Computed values

Calculations on Mg2NiO3 (space group No. 71) with r2SCAN+U yield a Pugh's ratio B/G of 1.43, a longitudinal sound velocity of 8.64 km s⁻¹, a shear-wave speed cs of 5.20 km s⁻¹, a mean sound velocity vm of 5.75 km s⁻¹, a TD of 816 K and a κ_min of 2.4 W/mK. With r2SCAN shifted to the HSE06 gap, we obtain for copper iron selenide (space group No. 111) a RI at 589 nm (polarization ⊥ c) of 4.78 and a RI at 589 nm (along c) of 5.18. With DFT-r2SCAN, we obtain for the Mössbauer hyperfine parameters of 151Eu in SrEuMnO4 (space group No. 107) a Eu Mössbauer shift δ (w.r.t. EuF3) of -6.6 mm/s. Calculations on Na5AsS4Cl2 (space group No. 38) with DFT-HSE06 yield a calculated minimum vertical gap between the valence and conduction bands of 3.25 eV and a calculated energy gap including spin-orbit interaction of 3.22 eV. Calculations on TiMo3N4 (space group No. 221) with DFT-r2SCAN yield a real relative permittivity (n² − k²) at 633 nm of -22 and an absorptive part ε2 of the complex permittivity for 633 nm light of 19. Calculations on C20H44Li2N4 (space group No. 2) with r2SCAN+rVV10 yield a shear modulus G of 4.9 GPa, an E-modulus of 12.8 GPa, a Poisson ratio (ν) of 0.31, a ρ of 1.11 g/cm³, an incompressibility K of 11.3 GPa and an AU of 1.9. With DFT-HSE06, we obtain for CeRhSb (space group No. 62) a calculated energy band gap of 0.00 eV. Calculations on Ca4Pd3Au (space group No. 25) with DFT-r2SCAN (remark: metallic, and in good metals electrons carry most of the heat) yield a Pugh's ratio B/G of 2.32, a longitudinal sound velocity of 3.78 km s⁻¹, a shear-wave speed cs of 1.98 km s⁻¹, a mean sound velocity vm of 2.21 km s⁻¹, a TD of 229 K and a κ_min of 0.52 W/mK. Calculations on YNiSi (space group Pnma) with DFT-r2SCAN (remark: metallic, and in good metals electrons carry most of the heat) yield an electronic thermal conductivity κe at 300 K estimated using the Wiedemann-Franz law of 17 W/mK, a Pugh's ratio B/G of 1.76, a longitudinal sound velocity of 5.97 km s⁻¹, a shear-wave speed cs of 3.40 km s⁻¹, a mean sound velocity vm of 3.77 km s⁻¹, a TD of 437 K and a κ_min of 1.1 W/mK. Calculations on SrIrSb2 (space group No. 63) with r2SCAN+rVV10 yield an absorptive part of the interband relative permittivity at 0.5 eV of 48, an absorptive part of the interband relative permittivity at 0.75 eV of 40, an absorptive part of the interband relative permittivity at 1 eV of 27, an absorptive part of the interband relative permittivity at 1.25 eV of 18, an absorptive part of the interband relative permittivity at 1.5 eV of 14 and an absorptive part of the interband relative permittivity at 2 eV of 13. Calculations on Mn2TeO6 (space group No. 136) with r2SCAN+U yield a mean atomic volume of 11.0 Å³ per atom. Calculations on NaClO2·3H2O (space group No. 2) with r2SCAN+rVV10 yield a hole effective mass at 15° from the normal to the ac plane of 4.3 m₀, a hole effective mass at 15° from [10−1] of 8.1 m₀ and a mh* (22° from a) of 32 m₀. With DFT-r2SCAN, we obtain for RbIF6 (space group No. 148) an energy separation ΔE to the next valence band of 2.35 eV. With DFT-r2SCAN, we obtain for K8Cr4UO18(NO3)2 (space group No. 2) an E_hull of 0.0 meV atom⁻¹, an energy of cohesion of 4.63 eV per atom, a ρ of 3.12 g/cm³ and a formation energy with SOC of -1.971 eV per atom. Calculations on Y2Pd4ZnSn3 (space group No. 115) with DFT-r2SCAN yield a D(EF) with spin-orbit interaction of 0.51 per eV per atom. Calculations on Pm2GaSbO7 (space group No. 74) with r2SCAN shifted to the HSE06 gap yield an a-axis refractive index at 589 nm of 2.03, a refractive index at 589 nm for light polarized along b of 2.01 and a RI at 589 nm (along c) of 2.02. With DFT-HSE06, we obtain for KAuS (space group No. 63) a calculated minimum vertical gap between the valence and conduction bands of 3.25 eV, a calculated energy gap including spin-orbit interaction of 2.83 eV and a calculated smallest same-k valence-to-conduction gap with SOC of 3.08 eV. Calculations on Ag2Mg2AsO6 (space group C2/m) with DFT-r2SCAN yield a plasma energy of 1.34 eV, a square root of the mean-square Fermi velocity of 1.97 ×10⁵ m/s, a ρ0λ product of 57.5 ×10⁻¹⁶ Ω m², a minimum plasma frequency of 0.96 eV, a plasma frequency along the direction where it is highest of 1.77 eV and a resistivity × MFP along the best axis of 35.9 ×10⁻¹⁶ Ω m². Calculations on Sr2MnTaO6 (space group P21/c) with DFT-HSE06 yield a calculated minimum vertical gap between the valence and conduction bands of 2.80 eV and a calculated energy gap including spin-orbit interaction of 2.47 eV. With DFT-r2SCAN, we obtain for tricobalt boride (space group No. 63) a real relative permittivity (n² − k²) at 633 nm of -3.0 and an absorptive part ε2 of the complex permittivity for 633 nm light of 21. With DFT-r2SCAN, we obtain for Y3AgGa3Ge2 (space group No. 189) an enthalpy of formation of -0.67 eV per atom. With DFT-r2SCAN, we obtain for La2MnPd9 (space group No. 123) an elastic tensor component C11 of 167 GPa, an elastic tensor component C12 of 102 GPa, an elastic tensor component C13 of 110 GPa, an elastic tensor component C33 of 170 GPa, an elastic tensor component C44 of 51.5 GPa and an elastic tensor component C66 of 45.7 GPa. Calculations on YZr2NiCu2Al3 (space group Amm2) with DFT-r2SCAN yield a closest Cu–Al contact distance of 2.49 Å, a closest Ni–Al contact distance of 2.50 Å, a closest Zr–Ni contact distance of 2.66 Å and a closest Y–Ni contact distance of 2.81 Å. With DFT-r2SCAN, we obtain for V10Si6P (space group No. 162) a net magnetic moment μ of 0.06 Bohr magnetons per atom.